First-principles data

The band of the Si-C stretch of CH3 bonded to Si (mixed with the wag of SiH2 bonded to C and Si; one mode per cell) at the reacting site after the step SiH3CH3(g) → SiH2CH3* + H* (at the two atoms of one dimer (bare Si and bare Si)) on clean (001) surface of Si0.25Ge0.75, 2×1-reconstructed (2.5 nm² cell) was studied in r2SCAN+rVV10 (remark: the product may have lower forms), where its mean length of the stretching bonds equals 1.871 Å, its Cartesian force constant between the bond's two atoms (along the bond) equals 14.3 eV/Å² and its share of the named motion in the band equals 68 %.

the reaction SiH3N(CH3)2* → N(CH3)2* + SiH3* on Co/Si-terminated CoSi(100) precovered with 3.2 Me-amd per nm² (1.56 nm² cell, Me-amd: N,N'-dimethylacetamidinate) was studied in harmonic transition-state theory on optB88-vdW//rev-vdW-DF2 (remark: the same calculation in rev-vdW-DF2 missed its lab check on clean surfaces' barriers; the layer has a lower arrangement that the search missed; only an estimate, as no saddle converged; may be too fast, as any rise to the separated fragments isn't counted), where its log10 of the reaction probability per collision from the gas (300 °C, if the layer doesn't block it) equals -16.0.

An H atom (of a hydroxyl; nearest O at 1.001 and 1.67 Å; its O has Zn at 1.90 Å (which has 4 O), Zn at 2.03 Å (4 O), Zn at 2.19 Å (4 O)) at interstitial H (charge -1; as a hydroxyl; nearest metals Zn at 2.4 Å, Zn at 2.5 Å, Zn at 2.6 Å, Zn at 2.7 Å and In at 2.8 Å) in amorphous In-Ga-Zn oxide (In:Ga:Zn = 1:1:2) was studied in DFT (r2SCAN) (remark: such values missed their lab check, which had only other elements; a learned potential made the glass; it may ionize in a larger cell; metals trap two of the electrons, and in HSE06 such forms are almost never as stable as charge +1), where its quadrupole coupling C_Q of ²H equals 0.190 MHz and its field-gradient asymmetry η equals 0.08.

Within r2SCAN+rVV10, rock salt ZnO with Ti on 4.17% of the cation sites and compensating vacancies on 4.17% of the cation sites (stress-free, one quasi-random Zn44Ti2O48 cell) (remark: this method missed its lab check) is found to have an energy relative to the wurtzite phase of 90.8 meV per formula unit.

Within HSE06 ΔSCF on r2SCAN geometries, an O atom (neighbours Ga at 1.91 Å (which has 4 O), Ga at 1.95 Å (4 O), Ga at 2.05 Å (5 O), Ga at 2.23 Å (5 O); 2.84 Å from the defect) at an O vacancy with one H 2.1 Å away (charge -1; as H on metal; the missing O was bonded to 3 Ga; the metals nearest to the vacant site are Ga at 1.7 Å, In at 1.7 Å, Ga at 2.7 Å, Ga at 3.3 Å and Ga at 3.4 Å) in amorphous oxide of In and Ga in the atomic ratio 1:1 (remark: not checked against measurements; a learned potential made the glass; metals trap two of the electrons, and in HSE06 such forms are almost never as stable as charge +1; includes a lasting rearrangement of the glass; without the cell's charged background, about 0.2 eV higher per unit of positive charge) is found to have a core-level O 1s binding-energy shift (relative to its element's mean in the defect-free film) of 1.27 eV.

Ga-for-Mo substitution in a freestanding 2H-phase MoSe2 monolayer was studied in hybrid DFT (HSE06) (remark: a charge is only barely stable), where its most stable charge with Fermi level in mid gap equals 0.00 e, its highest stable charge equals 1 e and its lowest stable charge equals -2 e.

MoI4 on Si-terminated Mo3Si(110) with 5.9 I atoms per nm² preadsorbed (1.35 nm² cell) was studied in optB88-vdW//rev-vdW-DF2 (remark: the same calculation in rev-vdW-DF2 missed its lab check on clean surfaces), where its adsorption energy (negative if bound) equals -0.69 eV.

Within binary-encounter-Bethe (BEB) theory on Hartree-Fock orbitals with an ωB97M-V threshold, gaseous Cr(CO)5(CNMe) (name: pentacarbonyl(methyl isocyanide)chromium) (remark: not checked against measurements; its ionization threshold is unsure) is found to have a total electron-impact ionization cross section at 8 eV of 0.149 Å², a total electron-impact ionization cross section at 10 eV of 0.764 Å², a total electron-impact ionization cross section at 12 eV of 1.40 Å², a total electron-impact ionization cross section at 15 eV of 2.32 Å², a total electron-impact ionization cross section at 20 eV of 5.42 Å² and a total electron-impact ionization cross section at 30 eV of 12.4 Å².

Mn_{Al} in AlN (aluminum nitride) (net spin 4 μB at charge 0 and 5 μB at charge -1) was studied in hybrid DFT (HSE06) (remark: such energies were too low in their lab check), where its vertical emission energy if radiative (electron capture at charge 0) equals 2.43 eV, its vertical photoionization energy (electron release from charge -1) equals 4.11 eV, its vertical emission energy if radiative (hole capture at charge -1) equals 1.48 eV and its vertical photoionization energy (hole release from charge 0) equals 3.16 eV.

Within PBEsol ΔSCF on r2SCAN geometries, the (Ca_{Hf}–Nb_{Hf}) defect complex in monoclinic hafnia (No. 14) (charge -1, atom: Ca with 7 O at 2.20 to 2.39 Å, part of the defect) (remark: such values missed their lab check, which had only other elements) is found to have a core-level Ca 2p binding-energy shift (relative to Ca on Hf's site at charge -2) of 0.36 eV.

The etch step (*O)SiF3 + HF(g) + NH3(g) → *OH + NH3(g) + SiF4(g) (HF breaking the last Si-O back bond, with NH3 as the proton's relay) on single-silanol-terminated (101) surface of α-cristobalite SiO2 with a hydroxyl density of 4.9 nm⁻² (1.63 nm² cell) was studied in rev-vdW-DF2//r2SCAN+rVV10 (remark: r2SCAN+rVV10 missed its lab check on barriers; a barrierless path may exist; a higher saddle may lie on the way; a lower path may exist; the saddle covers only a later part of the step), where its transition-state energy (relative to the separated reactants) equals -1.03 eV.

the reaction Ru(acac)* → Ru* + acac* on Al/Ru-terminated RuAl(110) (acac: acetylacetonate) was studied in harmonic transition-state theory on optB88-vdW//rev-vdW-DF2 (remark: the same calculation in rev-vdW-DF2 missed its lab check on barriers), where its log10 of the forward rate constant in s⁻¹ (200 °C) equals 7.3, its log10 of the forward rate constant in s⁻¹ (300 °C) equals 8.2, its log10 of the forward rate constant in s⁻¹ (400 °C) equals 8.8 and its log10 of the backward rate constant in s⁻¹ (300 °C, per site at unit coverages) equals 8.5.

Decohesion between adjacent (100) planes in cubic TaN (tantalum mononitride) (No. 225) (cut between atomic planes 2.20 Å apart, with Ta and N outermost on both sides) was studied in PBEsol on rescaled r2SCAN geometries (remark: not checked against measurements; may be of another magnetic state; in r2SCAN the structure is unstable, or nearly so, even before it's strained; the slab has begun to turn into another phase), where its rigid work of separation (both faces together, unrelaxed) equals 3.90 J/m².

A C atom (in CO; bonded to O, and to 3 Ni of the surface) of reacted Mo(CO)6 (split into C5MoO5 (on Ni) and CO (on Ni)) on pristine Ni(111) (coverage 1.20 per nm²) was studied in RPBE ΔSCF on r2SCAN+rVV10 geometries (remark: not checked against measurements; other products may be lower), where its core-level C 1s binding-energy shift (relative to C bonded to O and Mo in gaseous hexacarbonylmolybdenum, after adding the adsorbate-free surface's work function) equals -2.95 eV.

Within DFT (r2SCAN), Cr_{Ta} in tetragonal tantalum nitride Ta4N5 (No. 87) is found to have a Bader charge of Cr of 1.59 e, a magnetic moment of Cr of 2.45 μB, a relaxation volume of -2.1 Å³ and a shortest Cr-N distance of 2.08 Å.

the gas-phase dissociative ionization e⁻ + FeCp(SiH3)(CO)2 → Fe(SiH3)(CO)2⁺ (rearranged) + Cp + 2 e⁻ was studied in PBE0-D3(BJ)//ωB97X-D3(BJ) (remark: not checked against measurements; the double hybrid and the other functionals disagree), where its thermochemical threshold energy at 0 K equals 11.23 eV.

Within r2SCAN+rVV10, a C atom (bonded to H, 2 C and Mo, and to Ru of the surface; C-C 1.43 Å, C-Mo 2.38 Å, C-surface Ru 2.49 Å) of intact adsorbed Mo(C6H6)2 on pristine Ru(0001) (coverage 0.99 per nm²) (remark: partly dissociated, with a bond stretched by over 18%; at best metastable, as a reacted form is lower) is found to have a bond length C-H of 1.11 Å and a height above the adsorbate-free surface's top heavy atom of 2.5 Å.

Within DFT (r2SCAN), the (Ga_{Al}–Si_{Al}) defect complex in theta-aluminum oxide (No. 12) (in its lowest form at each charge) (remark: not checked against measurements) is found to have a relaxation volume (charge -1, Fermi level at the valence band top) of 6.6 Å³, a relaxation volume (charge -1, Fermi level at the conduction band bottom) of -0.6 Å³, a slope of the formation energy with tensile biaxial strain in the (001) plane (charge -1, Fermi level at the valence band top) of -67 meV/% and a slope of the formation energy with tensile strain under uniaxial stress along [100] (charge -1, Fermi level at the valence band top) of -90 meV/%.

Within PBEsol + Kubo-Greenwood, randomly distributed substitutional Ni on Co sites in cubic CoSi2 (cobalt disilicide) (No. 225) (25.1 per 100 lattice sites, or 75% of the Co sites, atoms at rest, averaged over directions) (remark: the extrapolation to zero broadening is over 20% unsure; functionals differ widely on it) is found to have a residual resistivity of 5.6 μΩ cm and a residual resistivity per defect concentration of 0.22 μΩ cm per % of sites.

Within RPBE//r2SCAN+rVV10, the etch step Cl2(g) → Cl (on a further Ge) + Cl (on a further Ge), with the surface's Ge-Ge and Ge-Ge parted, and Ge-H formed (the first reaction of Cl2 near the Ge-Ge back bond of (*Ge)GeCl3; once the site has reacted with 2 HCl) on Ge(111) surface with each topmost Ge atom bonded to one H atom (1.25 nm² cell) (remark: r2SCAN+rVV10 missed its lab check on barriers; another bond may react more easily) is found to have an activation barrier (from the adsorbed state) of 0.55 eV, a transition-state energy (relative to the separated reactants) of 0.82 eV, a reverse barrier of 1.11 eV and an overall barrier (largest rise from any state to a later one) of 0.82 eV.

Bi_{Y} in cubic yttria (No. 206) (charge +1, spin 1/2, on the Y site with 6 O at a mean 2.28 Å, about S6 symmetry, nucleus: Bi with 6 O at 2.25 to 2.26 Å, part of the defect and with the most spin) was studied in PBEsol on HSE06 geometries (remark: this charge is never the stable one; the isotropic part lacks core polarization), where its isotropic ²⁰⁹Bi hyperfine coupling a equals 22277 MHz and its axial ²⁰⁹Bi hyperfine coupling b (A∥ = a + 2b) equals 1.73 MHz.

Within TASK, an O vacancy with added NH near the interface of SiO2 on Si(001) (model 2) (0.2 Å into the amorphous SiO2 from interface 1) (remark: one site in one model; shallow levels aren't counted) is found to have a stable charge across the gap of Si of 0.00 e.

Within rev-vdW-DF2 on r2SCAN+rVV10 geometries, the reaction Hf-O + H2 → Hf-H + H-O of one molecule with one Hf-O bond in non-crystalline HfAl2O5 (lowest found in a search over such bonds) (remark: the same calculation in r2SCAN+rVV10 missed its lab check on reaction energies; a learned potential made the glass; the search is unsure in glasses with a metal; the attacked bond doesn't fully break) is found to have a reaction energy (from the free gas and the empty glass, negative if favourable) of 0.74 eV.

An O atom (bonded to 2 In and 2 Ga; 2.84 Å from the defect) at an O vacancy holding two H (charge 0; as two H on metals; the missing O was bonded to 2 In and 1 Zn; nearest metals Zn at 2.0 Å, In at 2.1 Å, Zn at 2.9 Å, In at 3.1 Å and Zn at 3.4 Å) in amorphous In-Ga-Zn oxide (In:Ga:Zn = 2:1:2) was studied in HSE06 on r2SCAN geometries (remark: such values missed their lab check; a learned potential made the glass; includes a lasting rearrangement of the glass), where its quadrupole coupling C_Q of ¹⁷O equals 2.15 MHz.

Cu_{i} in alpha-gallium(III) oxide (charge +1, no free-carrier scattering, 1e20 defects/cm³, 300 K, relaxation-time approximation) was studied in HSE06 (partly with r2SCAN force constants) + T-matrix and Boltzmann transport (remark: the same calculation in r2SCAN missed its lab check on dopants that give free carriers; the defect's scattering is probably a little low; rough, as an atom is too loosely held to be harmonic), where its phonon frequency (below which 50% of the heat is carried) equals 2.5 THz and its phonon mean free path (below which 50% of the heat is carried) equals 51 nm.

Within B2GP-PLYP-D3(BJ)//ωB97X-D3(BJ), the gas-phase dissociative electron attachment e⁻ + TeMePh → TePh + CH3⁻ (remark: not checked against measurements) is found to have a thermochemical threshold energy at 0 K of 2.16 eV.

The (Ge_{In}–Mg_{In}) defect complex in bixbyite indium(III) oxide (charge +1, spin 1/2, on the In site with 6 O at a mean 2.18 Å and the In site with 6 O at a mean 2.19 Å, about C1 symmetry, nucleus: O with 1 Mg at 2.12 Å and 2 In at 2.29 to 2.32 Å, with the most spin) was studied in PBEsol on HSE06 geometries (remark: a lower, rearranged state exists), where its isotropic ¹⁷O hyperfine coupling a equals -27.1 MHz, its axial ¹⁷O hyperfine coupling b (A∥ = a + 2b) equals -80.8 MHz, its quadrupole coupling eQVzz/h of ¹⁷O equals -8.54 MHz and its net spin on the atom (in its Voronoi cell) equals 0.552 electrons.

Ir_{Si} in zircon-type hafnium orthosilicate was studied in DD-RSH-CAM (remark: a further charge may be stable), where its lowest stable charge equals -5 e.

Within PBEsol on HSE06 geometries, the (C_{O}–Ca_{Zr}) defect complex in monoclinic zirconium dioxide (No. 14) (charge -1, spin 1/2, on the O site with 3 Zr at a mean 2.09 Å, about C1 symmetry, nucleus: O with 3 Zr at 2.04 to 2.16 Å, 2.74 Å from the atom with the most spin) is found to have an isotropic ¹⁷O hyperfine coupling a of -6.44 MHz, an axial ¹⁷O hyperfine coupling b (A∥ = a + 2b) of -4.06 MHz and a net spin on the atom (in its Voronoi cell) of 0.034 electrons.

Within PBEsol on rescaled r2SCAN geometries, an additional N atom in a-Al60Ti40 (in one cell, at the highest saddle of the easiest endless path, with nearby atoms Al 1.86, Al 1.92, Ti 1.97, Ti 2.00, Ti 2.49 Å away, without zero-point energy) (remark: not checked against measurements; for H in metallic glasses such barriers are mostly above the measured ones; a learned potential made the glass) is found to have an activation energy of permeation (per atom, from N2 gas) of -1.11 eV and an activation energy of diffusion of 2.08 eV.

interfacial C replacing Si in the CSL-matched interface of bcc Ta(110) with B20 CoSi(001) (one solute atom per 1.15 nm², matched at 6:15 surface cells, rotated by 1°, Ta strained by 2.7% and -3.2%) was studied in DFT-PBEsol (remark: the same calculation in r2SCAN missed its lab check; an idealized interface, with no sites tried inside the Ta; a lower structure may exist; a lower, rearranged form isn't counted; the interface was relaxed in a higher electronic state; the conductor would break within itself first), where its Rice-Wang change in the work of separation per solute atom (negative if embrittling) (solute on the Ta fracture surface) equals 0.20 eV.

F on O's site in hexagonal La2O3 (P-3m1) (on the O site with 6 La neighbours at a mean 2.73 Å, net spin 0 μB at charge +1 and 1 μB at charge 0) was studied in DFT (r2SCAN) (remark: such values missed their lab check), where its relaxation energy (charge +1, from the geometry of charge 0) equals 0.85 eV, its Huang Rhys factor (charge +1, from the geometry of charge 0) equals 23, its effective phonon energy (charge +1, along the +1/0 configuration coordinate) equals 30 meV and its effective phonon energy (charge 0, along the +1/0 configuration coordinate) equals 24 meV.